the reaction Ru(hfac)(CO)* → Ru(hfac)* + CO* on Ru(0001), hfac: hexafluoroacetylacetonate by harmonic transition-state theory on RPBE//rev-vdW-DF2 => log10 of the forward rate constant in s⁻¹ at 200 °C 6.7, log10 of the forward rate constant in s⁻¹ at 300 °C 7.7, log10 of the forward rate constant in s⁻¹ at 400 °C 8.3, log10(k_rev/s⁻¹) at 300 °C, per site at unit coverages 8.8